| Crystal | Case | Method | Remark | G_rel of the product complex (25 °C, reference: infinitely separated reactants) [kJ mol⁻¹] |
|---|---|---|---|---|
| Si–Si bond scission by HF₂⁻ in water for the silicon model cluster Si(SiH₃)F₂–SiH₃ | explicit solvation by 4 further H2O, 1 mol dm⁻³ etchant, by an associative mechanism | ωB97M-V/C-PCM//B3LYP-D4 | this method missed its lab check | -137.9 |
| aqueous reaction of the HF₂⁻ ion with HfF₃-NH₂ (a model cluster for the oxidised surface of hafnium nitride) that breaks the Hf–N bond | 1 M etchant, 3 more waters treated explicitly, bond from the metal to the incoming group forms first | ωB97M-V/C-PCM//B3LYP-D4 | this method missed its lab check; includes the metal's uptake of water; the metal may hold too few waters | -269.9 |
| Si–O hydrolysis of SiF₃–OGe(OH)₃ (cluster model of SiGe oxide) in aqueous solution with H₃PO₄ assistance | explicit solvation by 3 further H2O, 1 mol dm⁻³ etchant, by an associative mechanism | r2SCAN-D4/SMD//B3LYP-D4 | this method missed its lab check | 17.1 |
| aqueous cleavage of the Si-O bond of Si-OH at a corner of the cage Si4O6, whose other corners bear H (a cluster model of SiO2) by HF2⁻ | explicit solvation by 3 further H2O, 1 mol dm⁻³ etchant, by an associative mechanism | PBE0-D3(BJ)/SMD//B3LYP-D4 | this method missed its lab check | -3.6 |
| cleavage of the Sc–N bond by aqueous OH⁻ in the Sc(OH)₂(H₂O)-NHSc(OH)₂(H₂O) cluster model of ScN | microsolvated by 3 additional H2O, c(etchant) = 1 mol/L, bond hydrolysis | ωB97M-V/SMD//B3LYP-D4 | this method missed its lab check; includes the metal's uptake of water; the metal may hold too few waters; forms with a further bridge, which can be much lower, were left out | -150.2 |
| aqueous-phase reaction of HF₂⁻ and NH₄⁺ with the silicon cluster model SiH₂F-SiH₃ that breaks the Si–Si bond | microsolvated by 3 additional H2O, c(preassociated etchant) = 1 mol/L, associative path | PBE0-D3(BJ)/SMD//B3LYP-D4 | this method missed its lab check | -97.5 |
| aqueous cleavage of the Si-B bond of SiF3-BH3⁻ (a cluster model of boron-doped silicon) by F⁻ | explicit solvation by 3 further H2O, 1 mol dm⁻³ etchant, by an associative mechanism | LC-ωPBE-D3(BJ)/SMD//B3LYP-D4 | this method missed its lab check; continuum solvation is poor at so high a charge | -54.3 |
| aqueous InF₂(H₂O)-OIn(OH)₂(H₂O) + HF + H₃O⁺ reaction (In–O cleavage, In₂O₃ cluster model) | 3 more waters included explicitly, 1 mol dm⁻³ etchant with its components already associated, metal first takes up the new ligand | PBE0-D3(BJ)/SMD//B3LYP-D4 | this method missed its lab check; includes the metal's uptake of water; the metal may hold too few waters; forms with a further bridge, which can be much lower, were left out | -104.7 |
| B–O bond cleavage in B(OH)₂-OSi(OH)₃ (a borosilicate glass cluster model) by HF in aqueous solution | explicit solvation by 4 further H2O, 1 mol dm⁻³ etchant, by an associative mechanism | ωB97M-V/SMD//B3LYP-D4 | this method missed its lab check | 16.6 |
| the aqueous cleavage of the Si-Si bond of Si(SiH3)2(OH)-SiH3 (a cluster model of silicon) by OH⁻ | 6 further explicit waters, etchant at 1 mol/L, associative path | ωB97M-V/C-PCM//B3LYP-D4 | this method missed its lab check | -97.6 |
| aqueous cleavage of the Si-Si bond of SiH₃-SiH₃ (a cluster model of silicon) by F⁻ | explicit solvation by 4 further H2O, 1 mol dm⁻³ etchant, by an associative mechanism | PBE0-D3(BJ)/SMD//B3LYP-D4 | this method missed its lab check | -18.7 |
| cleavage of the Si–O bond by aqueous HF₂⁻ in the SiF₃-OSi(OH)₃ cluster model of SiO₂ | explicit solvation by 2 further H2O, 1 mol dm⁻³ etchant, by an associative mechanism | ωB97M-V/SMD//B3LYP-D4 | this method missed its lab check | -52.8 |
| the aqueous cleavage of the Si-H bond of SiH2(SiH3)-H (a cluster model of silicon) by acid hydrolysis with H3O⁺ | 3 further explicit waters, etchant at 1 mol/L, direct path with no adduct | DLPNO-CCSD(T)/CBS//B3LYP-D4 plus ωB97M-V/SMD solvation | this method missed its lab check; a structure keeps a stray imaginary mode; probably too high, as the hydronium must stay beside the bond | 0.6 |
| the aqueous cleavage of the Sn-O bond of SnF3-OSi(OH)3 (a cluster model of a silicate of Sn) by HCl | 3 further explicit waters, etchant at 1 mol/L, its parts already together, a path on which the metal first binds the new group | PBE0-D3(BJ)/SMD//B3LYP-D4 | this method missed its lab check; includes the metal's uptake of water; the metal may hold too few waters; forms with a further bridge, which can be much lower, were left out | -124.8 |
| breaking of the Hf-O bond by HCl(aq) in hafnium silicate modeled as the cluster Hf(OSiH₃)₂(OH)-OSiH₃ | 3 more waters included explicitly, 1 mol dm⁻³ etchant with its components already associated, metal first takes up the new ligand | ωB97M-V/C-PCM//B3LYP-D4 | this method missed its lab check; includes the metal's uptake of water; the metal may hold too few waters; forms with a further bridge, which can be much lower, were left out | -79.2 |
| aqueous-phase reaction of H2O with GeF₃-GeH₃ (Ge cluster model) that breaks the Ge-Ge bond | associative route in pure H₂O, 3 explicit waters in addition to the reactants | r2SCAN-D4/SMD//B3LYP-D4 | this method missed its lab check | 11.3 |
| aqueous cleavage of the Si-C bond of SiF3-CH2SiH3 (a cluster model of SiC or SiCO) by water (helped by ethylenediamine) | explicit solvation by 3 further H2O, 1 mol dm⁻³ etchant, by an associative mechanism | r2SCAN-D4/SMD//B3LYP-D4 | this method missed its lab check | -121.8 |
| aqueous HF₂⁻-mediated cleavage of Si-B in SiF₃-BH₃⁻, a cluster mimicking B-doped silicon | explicit solvation by 3 further H2O, 1 mol dm⁻³ etchant, by an associative mechanism | DLPNO-CCSD(T)/CBS//B3LYP-D4 plus ωB97M-V/SMD solvation | this method missed its lab check; continuum solvation is poor at so high a charge | -93.0 |
| aqueous-phase oxidation of the Ge-Ge bond of GeH(OH)₂-GeH₃ (Ge cluster model) by H₂O₂ + HF | 3 more explicit waters, c(etchant) = 1 mol/L, etchant preassembled, oxidation in multiple steps | r2SCAN-D4/SMD//B3LYP-D4 | this method missed its lab check | -364.1 |
| Ge–O bond-breaking reaction in acid hydrolysis of SiGe oxide with H₃O⁺(aq), modeled by the Ge(OH)₃-OSiH₃ cluster | explicit solvation by 4 further H2O, 1 mol dm⁻³ etchant, by an associative mechanism | LC-ωPBE-D3(BJ)/SMD//B3LYP-D4 | this method missed its lab check; probably too high, as the hydronium must stay beside the bond | 36.3 |
| aqueous cleavage of the Sn-O bond of Sn(OH)3-OZn(OH)(H2O)2 (a cluster model of an oxide of In, Ga, Zn or Sn, such as IGZO or ITO) by HF with H3O⁺ | 3 more waters included explicitly, 1 mol dm⁻³ etchant with its components already associated, metal first takes up the new ligand | ωB97M-V/C-PCM//B3LYP-D4 | this method missed its lab check; includes the metal's uptake of water; the metal may hold too few waters; forms with a further bridge, which can be much lower, were left out | -209.2 |